## Al3 Pd2 (P-3m1), unsupported (11-20) film with a thickness of 0.42 nm, made, number of atomic layers: 2, T: 300 K, transport axis: [0001]
PBEsol + non-self-consistent spin-orbit coupling on rescaled r2SCAN geometries results
remark: not checked against measurements
ballistic-limit G/W: 5.33 G₀/nm
ballistic conductance per unit cross-sectional area: 0.980 ×10¹⁵ S/m²
(G_bal/A)/(G_bal/A)_bulk: 2.18
σ/σ_bulk in the constant relaxation time approximation with τ = τ_bulk: 1.41

## AuAl2 (purple plague) (Fm-3m), unsupported (110) film with a thickness of 1.7 nm, made, number of atomic layers: 8, T: 300 K, transport axis: [001]
r2SCAN results
remark: not checked against measurements
Sharvin conductance per unit width with EF shifted by -0.2 eV: 13.8 G₀/nm
Sharvin conductance per unit width with EF shifted by -0.1 eV: 13.9 G₀/nm
Sharvin conductance per unit width with EF shifted by +0.1 eV: 13.7 G₀/nm
Sharvin conductance per unit width with EF shifted by +0.2 eV: 12.9 G₀/nm

## MoP (molybdenum phosphide) (P-6m2), unsupported (11-20) film with a thickness of 0.65 nm, made, thickness: 4 atomic layers, top-side adsorbate: ordered Cl at 5.6 atoms/nm², temperature: 300 K, transport direction: [0001]
PBEsol on rescaled r2SCAN geometries results
remark: not checked against measurements; functionals differ widely on its moments; the adsorbed atoms are so close that they probably repel and overlap
Sharvin conductance per unit width with EF shifted by -0.2 eV: 4.07 G₀/nm
Sharvin conductance per unit width with EF shifted by -0.1 eV: 4.35 G₀/nm
Sharvin conductance per unit width with EF shifted by +0.1 eV: 4.40 G₀/nm
Sharvin conductance per unit width with EF shifted by +0.2 eV: 5.20 G₀/nm

## Ni (nickel) (Fm-3m), unsupported (111) film with a thickness of 0.8 nm, made, number of atomic layers: 4, T: 300 K, transport axis: [1-21]
r2SCAN on rescaled PBEsol geometries results
remark: not checked against measurements
ballistic-limit G/W: 15.1 G₀/nm
ballistic conductance per unit cross-sectional area: 1.46 ×10¹⁵ S/m²
(G_bal/A)/(G_bal/A)_bulk: 0.869
σ/σ_bulk in the constant relaxation time approximation with τ = τ_bulk: 0.969
majority-spin fraction of the ballistic conductance: 37 %

## Al1 Os1 (Pm-3m), unsupported (111) film with a thickness of 1.82 nm, made, 21 atomic layers thick, Al-terminated top and bottom, current in the [10-1] direction at 300 K
PBEsol on rescaled r2SCAN geometries results
remark: not checked against measurements
Sharvin conductance per unit width with EF shifted by -0.2 eV: 21.7 G₀/nm
Sharvin conductance per unit width with EF shifted by -0.1 eV: 20.5 G₀/nm
Sharvin conductance per unit width with EF shifted by +0.1 eV: 19.2 G₀/nm
Sharvin conductance per unit width with EF shifted by +0.2 eV: 17.7 G₀/nm

## HfSi2 (hafnium disilicide) (Cmcm), unsupported (010) film with a thickness of 1.7 nm, made, 11-atomic-layer slab, both surfaces Si-terminated, unrelaxed spacing of 2.10 Å to the subsurface Hf layer, T = 300 K, transport along [100]
r2SCAN results
remark: not checked against measurements
Sharvin conductance per unit width with EF shifted by -0.2 eV: 12.9 G₀/nm
Sharvin conductance per unit width with EF shifted by -0.1 eV: 12.4 G₀/nm
Sharvin conductance per unit width with EF shifted by +0.1 eV: 11.6 G₀/nm
Sharvin conductance per unit width with EF shifted by +0.2 eV: 11.2 G₀/nm

## NbSi2 (P6222), free-standing 0.78 nm thick (10-11) film, 20 atomic layers, both faces Si-terminated and cut 0.67 Å above the next Si layer, 300 K, current along [11-2-3]
PBEsol on rescaled r2SCAN geometries results
remark: not checked against measurements; partly reconstructed from the ideal cut
Sharvin conductance per unit width with EF shifted by -0.2 eV: 2.49 G₀/nm
Sharvin conductance per unit width with EF shifted by -0.1 eV: 1.54 G₀/nm
Sharvin conductance per unit width with EF shifted by +0.1 eV: 2.30 G₀/nm
Sharvin conductance per unit width with EF shifted by +0.2 eV: 2.73 G₀/nm

## Al1 Sc1 (Pm-3m), unsupported (110) film with a thickness of 2.39 nm, made, number of atomic layers: 10, T: 300 K, transport axis: [001]
r2SCAN results
remark: not checked against measurements
ballistic-limit G/W: 11.7 G₀/nm
ballistic conductance per unit cross-sectional area: 0.380 ×10¹⁵ S/m²
(G_bal/A)/(G_bal/A)_bulk: 1.00
σ/σ_bulk in the constant relaxation time approximation with τ = τ_bulk: 0.903

## TaN (tantalum nitride) (Fm-3m), unsupported (100) film with a thickness of 0.88 nm, made, number of atomic layers: 4, T: 300 K, transport axis: [001]
r2SCAN results
remark: not checked against measurements
Sharvin conductance per unit width with EF shifted by -0.2 eV: 14.2 G₀/nm
Sharvin conductance per unit width with EF shifted by -0.1 eV: 14.3 G₀/nm
Sharvin conductance per unit width with EF shifted by +0.1 eV: 14.4 G₀/nm
Sharvin conductance per unit width with EF shifted by +0.2 eV: 14.4 G₀/nm

## TaSi2 (tantalum disilicide) (P6_222), unsupported (10-11) film with a thickness of 0.78 nm, made, 20 atomic planes, both surfaces truncated at the Si plane 0.67 Å above the next Si plane, current in the [11-2-3] direction at 300 K
PBEsol + non-self-consistent spin-orbit coupling on rescaled r2SCAN geometries results
remark: not checked against measurements
ballistic-limit G/W: 1.90 G₀/nm
ballistic conductance per unit cross-sectional area: 0.190 ×10¹⁵ S/m²
(G_bal/A)/(G_bal/A)_bulk: 0.503
σ/σ_bulk in the constant relaxation time approximation with τ = τ_bulk: 0.157

## ZrSi2 (zirconium disilicide) (Cmcm), unsupported (110) film with a thickness of 0.84 nm, made, 14 atomic planes, both surfaces truncated at the Si plane 0.37 Å above the next Si plane, current in the [001] direction at 300 K
PBEsol + non-self-consistent spin-orbit coupling on rescaled r2SCAN geometries results
remark: not checked against measurements
ballistic-limit G/W: 4.11 G₀/nm
ballistic conductance per unit cross-sectional area: 0.384 ×10¹⁵ S/m²
(G_bal/A)/(G_bal/A)_bulk: 1.02
σ/σ_bulk in the constant relaxation time approximation with τ = τ_bulk: 0.576

## CuAl2 (copper dialuminide) (I4/mcm), unsupported (101) film with a thickness of 1.12 nm, made, 18 atomic planes, both sides ending in Al 0.34 Å above the adjacent Cu plane as cut, ordered N overlayer adsorbed on the upper side at 4.3 atoms nm⁻², current in the [010] direction at 300 K
PBEsol on rescaled r2SCAN geometries results
remark: not checked against measurements; partly reconstructed from the ideal cut
ballistic-limit G/W: 6.74 G₀/nm
ballistic conductance per unit cross-sectional area: 0.464 ×10¹⁵ S/m²
(G_bal/A)/(G_bal/A)_bulk: 0.486
σ/σ_bulk in the constant relaxation time approximation with τ = τ_bulk: 0.245

## OsSi (Pm-3m), free-standing 0.44 nm thick (100) film, 3 atomic layers, both faces Si-terminated, 300 K, current along [010]
PBEsol + non-self-consistent spin-orbit coupling on rescaled r2SCAN geometries results
remark: not checked against measurements
Sharvin conductance per unit width with EF shifted by -0.2 eV: 5.45 G₀/nm
Sharvin conductance per unit width with EF shifted by -0.1 eV: 4.15 G₀/nm
Sharvin conductance per unit width with EF shifted by +0.1 eV: 4.55 G₀/nm
Sharvin conductance per unit width with EF shifted by +0.2 eV: 4.63 G₀/nm

## Nb (niobium) (Im-3m), unsupported (110) film with a thickness of 0.7 nm, made, thickness: 3 atomic layers, top-side adsorbate: ordered O at 6.4 atoms/nm², temperature: 300 K, transport direction: [1-1-1]
PBEsol on rescaled r2SCAN geometries results
remark: not checked against measurements
ballistic-limit G/W: 8.96 G₀/nm
ballistic conductance per unit cross-sectional area: 0.996 ×10¹⁵ S/m²
(G_bal/A)/(G_bal/A)_bulk: 0.519
σ/σ_bulk in the constant relaxation time approximation with τ = τ_bulk: 0.281
ballistic conductance relative to the clean film along the same crystal direction: 0.653

## NbP (niobium phosphide) (I4_1md), unsupported (100) film with a thickness of 0.67 nm, made, thickness: 4 atomic layers, top-side adsorbate: ordered N at 2.6 atoms/nm², temperature: 300 K, transport direction: [010]
PBEsol on rescaled r2SCAN geometries results
remark: not checked against measurements; functionals differ widely on its moments
Sharvin conductance per unit width with EF shifted by -0.2 eV: 3.66 G₀/nm
Sharvin conductance per unit width with EF shifted by -0.1 eV: 3.75 G₀/nm
Sharvin conductance per unit width with EF shifted by +0.1 eV: 2.95 G₀/nm
Sharvin conductance per unit width with EF shifted by +0.2 eV: 2.92 G₀/nm

## TaC (tantalum carbide) (Fm-3m), unsupported (111) film with a thickness of 1.93 nm, made, 15 atomic layers thick, Ta-terminated top and bottom, current in the [1-21] direction at 300 K
r2SCAN results
remark: not checked against measurements
Sharvin conductance per unit width with EF shifted by -0.2 eV: 13.1 G₀/nm
Sharvin conductance per unit width with EF shifted by -0.1 eV: 13.8 G₀/nm
Sharvin conductance per unit width with EF shifted by +0.1 eV: 11.6 G₀/nm
Sharvin conductance per unit width with EF shifted by +0.2 eV: 12.1 G₀/nm